{"formula": "BN", "sg": "F-43m, #216", "case": "Be–Mg complex (Be_B–Mg_B), in its lowest form at each charge", "xc": "DD-r2SCAN", "remark": "not checked against measurements", "lowest principal value of the elastic dipole (positive if it expands the crystal) (charge -1, Fermi level at the valence band top) [eV]": 24.1, "middle principal value of the elastic dipole (positive if it expands the crystal) (charge -1, Fermi level at the valence band top) [eV]": 35.6, "highest principal value of the elastic dipole (positive if it expands the crystal) (charge -1, Fermi level at the valence band top) [eV]": 35.7}
{"formula": "AbbA BaC-stacked ZrSSe/GaSe heterobilayer with ZrSSe on top, ordered S-Zr-Se from the bottom", "case": "sites lettered from the bottom, anions in capitals, strained to a common lattice", "xc": "optB86b-vdW", "remark": "not checked against measurements", "valence band maximum relative to the vacuum above [eV]": -6.012, "conduction band minimum relative to the vacuum above [eV]": -5.326}
{"formula": "Ru(Me-amd)2(CO)2 adsorbed on Ru(0001) precovered with 15.7 Zn per nm²", "case": "1.59 nm² cell, Me-amd: N,N'-dimethylacetamidinate", "xc": "RPBE//rev-vdW-DF2", "remark": "the same calculation in rev-vdW-DF2 missed its lab check on clean surfaces; the clean surface was searched harder than the layer; it binds differently on the clean surface", "change in adsorption energy from the clean surface (positive if weaker) [eV]": 1.14}
{"formula": "bare Cu2O(111)", "case": "O atom (bonded to C; accepting an H bond from O) of intact adsorbed hexafluoroacetylacetone (enol), coverage 0.81 per nm²", "xc": "HSE06 ΔSCF on r2SCAN+rVV10 geometries", "remark": "not checked against measurements; another termination may be more stable; the surface is metastable, as it has a lower form; includes a rearrangement of the slab; at best metastable, as a reacted form is lower; less sure, as electrons probably drifted into a level that the hole pulls down", "core-level O 1s binding-energy shift (relative to O bonded to C in gaseous Hhfac) [eV]": -2.66}
{"formula": "zinc blende AlP", "case": "Pt-for-Al substitution (Pt_Al)", "xc": "HSE", "zero phonon line (hole capture at charge -1) [eV]": 1.20, "relaxation energy (hole capture at charge -1) [eV]": 0.20, "mean phonon energy (hole capture at charge -1) [meV]": 44, "lower bound on the Huang Rhys factor (hole capture at charge -1)": 4.6, "classical barrier to nonradiative capture (hole capture at charge -1) [eV]": 1.23, "emission peak if radiative (hole capture at charge -1) [eV]": 1.00}
{"formula": "Ni2Si", "sg": "Pnma", "case": "S migration by the interstitial mechanism, in the fastest direction, along [010], under 1 bar of S2, as if the solution stayed dilute and no compound formed", "xc": "RPBE + harmonic transition-state theory on rescaled r2SCAN geometries and vibrations", "remark": "not checked against measurements; the small cell strains the interstitial, raising its energy; the small cell strains the saddle, raising its energy; an unconverged hop may be higher", "log10 of the permeability in atoms/(m s) (100 °C)": -34.5, "log10 of the permeability in atoms/(m s) (400 °C)": -11.6, "log10 of the permeability in atoms/(m s) (800 °C)": -1.0}
{"formula": "Hf(NMe2)4 adsorbed on AlN(0001), with OH on three in four of the top Al atoms and H2O on the rest", "case": "coverage 1.00 per nm², reacted: HfC8H26N4 (with H2 from the surface, on O), 1 C-H bond opened and 1 N-H bond formed", "xc": "rev-vdW-DF2//r2SCAN+rVV10", "remark": "not checked against measurements; the slab has an unscreened polarization field; the surface is metastable, as it has a lower form; other products may be lower", "reactive adsorption energy from the gas (negative if exothermic) [eV]": -1.83}
{"formula": "the gas-phase oxidative addition Rh(CH2CHCH2)(CO)2 + Cl2 → Rh(CH2CHCH2)Cl2(CO)2", "xc": "PBE0-D3(BJ) on a saddle from the learned potential OrbMol-v2", "remark": "not checked against measurements; DFT didn't confirm this saddle", "transition-state electronic energy relative to the separated reactants (singlet path) [kJ/mol]": 55.4}
{"formula": "Co_2 adsorbed on Si(100)-(2×1) with every dimer terminated as OH–Si–Si–H and all OH ends on the same side of the row", "case": "lowest form found, including any reaction with the surface", "xc": "r2SCAN+rVV10", "remark": "this method missed its lab check; an atom lies within the surface; it reacts with the surface, and a lower structure may well be missing", "binding energy per atom against isolated adatoms (positive if bound) [eV]": -0.27, "binding energy per atom against free atoms (positive if bound) [eV]": 3.45}
{"formula": "amorphous In-Ga-Zn oxide (In:Ga:Zn = 1:3:6)", "case": "O atom (bonded to 1 Ga and 3 Zn; 3.62 Å from the defect) at an O vacancy holding one H (charge -1; as H on metal; the missing O was bonded to 1 In, 1 Ga and 2 Zn; nearest metals Zn at 1.6 Å, Zn at 1.8 Å, Ga at 2.2 Å, In at 2.3 Å and Zn at 2.6 Å)", "xc": "HSE06 on r2SCAN geometries", "remark": "such values missed their lab check; a learned potential made the glass; it may ionize in a larger cell; metals trap two of the electrons, and in HSE06 such forms are almost never as stable as charge +1", "quadrupole coupling C_Q of ¹⁷O [MHz]": 1.90}
{"formula": "non-crystalline In-Ga oxide of metal composition In:Ga = 1:2", "case": "O atom (bonded to 1 In and 2 Ga; 2.96 Å from the defect) at an O vacancy holding two H (charge +2; as one H on metal and a hydroxyl; the missing O was bonded to 2 In and 1 Ga; nearest metals Ga at 1.9 Å, In at 2.3 Å, In at 2.4 Å, In at 3.4 Å and Ga at 3.5 Å)", "xc": "r²SCAN", "remark": "not checked against measurements; a learned potential made the glass; includes a lasting rearrangement of the glass; without the cell's charged background, about 0.2 eV higher per unit of positive charge; with the core hole its sign may differ", "initial-state O 1s binding-energy shift (relative to its element's mean in the defect-free film) [eV]": 0.35, "initial-state O 1s binding-energy shift (relative to the same atom without the defect) [eV]": 0.15}
{"formula": "a regular Si-O bond near the interface of SiO2 on the polar faces of Al0.25Ga0.75N", "case": "1.6 Å into the amorphous SiO2 from interface 1, the metal face, (0001), of Al0.25Ga0.75N against SiO2, total charge 0, reaction: Si-O + H2O → Si-OH + H-O", "xc": "r²SCAN", "remark": "one path at one site in one model; may include a change elsewhere in the stack; not checked against measurements", "forward barrier [eV]": 1.83, "reverse barrier [eV]": 3.05, "reaction energy (final less initial state) [eV]": -1.22}
{"formula": "amorphous SiO2 with 4.1 OH/nm²", "case": "band of the Si-O stretch of O bonded to Hf and Si (one mode per cell) at the reacting site before the step O-H* + (O)2Hf(NEtMe)2* → (O)3Hf(NEtMe)* + HNEtMe (earlier: Hf(NEtMe)4 binds at O-H and loses NEtMe as HNEtMe, then the grafted group loses NEtMe as HNEtMe to another O-H), 1.5 nm² cell", "xc": "rev-vdW-DF2", "remark": "such values missed their lab check in r2SCAN+rVV10; one small patch, and a learned potential made the glass", "harmonic wavenumber [cm-1]": 928}
{"formula": "4H-SiC", "case": "F–F complex (F_C–F_i), on the quasi-cubic site of C, net spin 0 μB at charge +2 and 1 μB at charge +1", "xc": "DD-r2SCAN", "remark": "such values missed their lab check", "vertical emission energy if radiative (electron capture at charge +2) [eV]": 0.83, "vertical photoionization energy (electron release from charge +1) [eV]": 1.17, "vertical emission energy if radiative (hole capture at charge +1) [eV]": 2.33, "vertical photoionization energy (hole release from charge +2) [eV]": 2.67}
{"formula": "tetragonal (P42/nmc) Hf0.5Zr0.5O2 with uncompensated vacancies on 1.56% of the O sites", "case": "clamped to the polar phase's (111) plane at -2% biaxial strain, in its own lowest orientation, one quasi-random Hf16Zr16O63 cell", "xc": "r²SCAN", "remark": "the same calculation in r2SCAN+rVV10 missed its lab check; the tetragonal cell is distorted, and is tetragonal only on average", "energy relative to the polar Pca21 film [meV per formula unit]": 21.2}
{"formula": "interstitial O near the interface of amorphous HfO2 on amorphous InGa3Zn2O8", "case": "0.7 Å into the amorphous HfO2 from interface 1, bonded to 1 O at charge +2, bonded to 2 Hf + 2 Zn at charge -2", "xc": "HSE", "remark": "one site in one model; a metastable level; includes a wider rearrangement of the stack; not converged with the cell's size; this method missed its lab check", "transition level above valence band of amorphous InGa3Zn2O8 (0/-1) [eV]": 2.36, "transition level below conduction band of amorphous InGa3Zn2O8 (0/-1) [eV]": 0.50, "transition level above valence band of amorphous HfO2 (0/-1) [eV]": 1.80, "transition level below conduction band of amorphous HfO2 (0/-1) [eV]": 3.75}
{"formula": "fluorinated monoclinic ZrO2(-111), with 18.0 F per nm²", "case": "reaction Zr(NH2)2* + 2 F* → Zr vacancy + ZrF2(NH2)2(g) at a top Zr atom (originally bonded to 6 F; already out on the surface, 6.4 Å from its lattice site), in a rebuilt form of the surface, 1.33 nm² cell", "xc": "HSE06-D3(BJ)//r2SCAN+rVV10", "remark": "not checked against measurements; a state may be metastable; includes a rearrangement of the surface; the surface has many rebuilt forms, and lower ones may exist; the surface is metastable, as it has a lower form", "desorption energy of the etch product [eV]": 3.16}
{"formula": "SiH3(NiPr2) on the clean wurtzite ZnO(10-10) surface", "case": "coverage 0.75 per nm², intact", "xc": "ωB97M-V//r2SCAN+rVV10", "remark": "not checked against measurements; at best metastable, as a reacted form is lower in r2SCAN+rVV10", "adsorption energy (negative if bound) [eV]": -1.48}
{"formula": "amorphous form of InGaZnO4", "case": "Zn atom (with a share of the trapped electrons; neighbours O at 1.94, 2.01 and 2.20 Å; nearest metal In at 2.65 Å; 1.89 Å from the defect) at an O vacancy holding one H (charge -1; as H on metal; the missing O was bonded to 2 In, 1 Ga and 1 Zn; nearest metals In at 1.8 Å, Zn at 1.9 Å, Ga at 2.3 Å, In at 2.6 Å and Zn at 3.0 Å)", "xc": "r²SCAN", "remark": "such values missed their lab check; a learned potential made the glass; it may ionize in a larger cell; metals trap two of the electrons, and in HSE06 such forms are almost never as stable as charge +1", "quadrupole coupling C_Q of ⁶⁷Zn [MHz]": 20.6, "field-gradient asymmetry η": 0.82}
{"formula": "bare Mo(110) surface", "case": "band of the antisymmetric deformation of CH3 bonded to Ga and Mo (the lower in wavenumber of 2 such; one mode per cell) at the reacting site after the step GaMe3 → GaMe2* + Me*, 1.1 nm² cell", "xc": "rev-vdW-DF2", "remark": "such values missed their lab check in r2SCAN+rVV10; the product may have lower forms", "harmonic wavenumber [cm-1]": 1319}
{"formula": "zinc-blende InP", "sg": "F-43m", "case": "Ga on P's site, charge -1, spin 1/2, about C1 symmetry, nucleus: In with 3 P at 2.55 to 2.58 Å and 1 Ga at 2.68 Å, 2.68 Å from the atom with the most spin", "xc": "DD-PBE0 on HSE06 geometries", "remark": "the isotropic part lacks core polarization", "isotropic ¹¹⁵In hyperfine coupling a [MHz]": 887, "axial ¹¹⁵In hyperfine coupling b (A∥ = a + 2b) [MHz]": 95.3}
{"formula": "pristine Rh(111)", "case": "ordered monolayer of the phosphonic acid C4H11O3P (R-PO(OH)2 → RPO3H* + ½ H2, R = butyl), 4.02 molecules per nm², 1 per cell", "xc": "optB88-vdW on rev-vdW-DF2 geometries", "remark": "not checked against measurements", "reaction energy per molecule (from the uncoated surface and the gas, negative if favourable) [eV]": -2.00}
{"formula": "aqueous oxidation of the Si-Sb bond of Si(OH)3-SbH2 (a cluster model of antimony-doped silicon) by H2O2", "case": "3 further explicit waters, etchant at 1 mol/L, an alternative to the lowest path found, multistep oxidation", "xc": "ωB97M-V/SMD//B3LYP-D4", "remark": "this method missed its lab check; rough, as a constrained structure stands in for a saddle; probably too high, as this functional overestimates saddles with a long O-O bond", "Gibbs energy barrier at 25 °C (largest rise from the reactants or any minimum reached first) [kJ/mol]": 121.6}
{"formula": "clean W(110) surface after uptake of 10.6 N atoms/nm²", "case": "reaction N(g) → N(surface), 0.85 nm² cell", "xc": "rev-vdW-DF2//r2SCAN+rVV10", "remark": "r2SCAN+rVV10 missed its lab check; a rebuilt layer, which a real surface needn't reach", "mean reaction energy (from zero up to this coverage) [eV]": -6.79}
{"formula": "SnSSe (S-Sn-Se from the bottom) on ZrSe2 bilayer with the ZrSe2 layer on AbC and the SnSSe layer on BcA sites", "case": "sites lettered from the bottom, anions in capitals, strained to a common lattice", "xc": "LDA", "remark": "not checked against measurements; rough, as the gap is nearly or fully closed", "valence band maximum relative to the vacuum above [eV]": -5.506, "conduction band minimum relative to the vacuum above [eV]": -5.451}
{"formula": "CoSi2", "sg": "Fm-3m, #225", "case": "Be diffusing interstitially", "xc": "r²SCAN", "Bader charge of Be (in the lowest state) [e]": 1.66, "magnetic moment of Be (in the lowest state) [μB]": 0, "relaxation volume (in the lowest state) [Å³]": 2.7, "shortest Be-Si distance (in the lowest state) [Å]": 2.40, "shortest Be-Co distance (in the lowest state) [Å]": 2.59}
{"formula": "amorphous In-Ga-Zn oxide (In:Ga:Zn = 2:3:1)", "case": "O atom (bonded to 2 In, 1 Ga and 1 Zn at 1.88 to 2.26 Å), defect-free, quenched sample 6", "xc": "r2SCAN with semicore states", "remark": "such values missed their lab check; a learned potential made the glass", "quadrupole coupling C_Q of ¹⁷O [MHz]": -1.62}
{"formula": "N_O centre near the interface of Al2O3-capped Al0.25Ga0.75N(0001)", "case": "4.7 Å into the amorphous Al2O3 from interface 1, the Ga face, (0001), of Al0.25Ga0.75N against Al2O3, at a site bonded to 3 Al", "xc": "HSE", "remark": "one site in one model; includes a wider rearrangement of the stack; this method missed its lab check", "effective correlation energy U (charge +2) [eV]": 1.97, "effective correlation energy U (charge +1) [eV]": -0.72, "effective correlation energy U (charge 0) [eV]": 0.61}
{"formula": "added rhodium atom in sp²-hybridized amorphous BN", "case": "Fermi level at mid-gap", "xc": "r²SCAN", "remark": "not checked against measurements; the glass is a bond-switching model; no lower charge was tried; the guest binds to a flaw of the glass in some cells", "most stable charge state [e]": 0.00}
{"formula": "decomposition of surface-bound OC(O)CHC(O)O to surface-bound OC(O)CC(O)O and hydrogen adatom on Pt(111)", "xc": "rev-vdW-DF2", "remark": "not checked against measurements", "reaction energy (each species adsorbed separately) [eV]": 0.09}
{"formula": "θ-Al2O3", "sg": "C2/m, #12", "case": "Mg-for-Al substitution (Mg_Al), on the Al site with 6 O neighbours at a mean 1.93 Å, net spin 1 μB at charge 0 and 0 μB at charge -1", "xc": "r²SCAN", "remark": "depends on the cell's size; from an extrapolated curve; such barriers missed their lab check, and real ones can be far lower", "classical capture barrier from the configuration-coordinate curves (hole capture at charge -1) [eV]": 0.02, "Marcus capture barrier (hole capture at charge -1) [eV]": 0.02}
{"formula": "cubic Y2O3", "case": "N–N complex (N_O–N_O), charge +2, spin 1, about C2 symmetry, nucleus: O with 4 Y at 2.20 to 2.35 Å, 4.61 Å from the atom with the most spin, mean of 2 alike", "xc": "PBEsol on HSE06 geometries", "isotropic ¹⁷O hyperfine coupling a [MHz]": -1.21, "axial ¹⁷O hyperfine coupling b (A∥ = a + 2b) [MHz]": -0.46, "quadrupole coupling eQVzz/h of ¹⁷O [MHz]": -0.77, "net spin on the atom (in its Voronoi cell) [electrons]": 0.006}